Simulation summary

compound	method	energy from the start [eV]
Si: silicon with 1 B and 2 O added, and 2 Si removed, in charge state −1, structure 48afd5	PBEsol	-0.66
HfO2: monoclinic HfO2 with 1 N and 1 Si added, and 1 O removed, in charge state +2, structure f8df16	PBEsol	-0.33